Q: What does GW (G0W0@PBEsol) give for HfTiPtS6 [P3m1]?
A: The calculated band gap is 1.20 eV.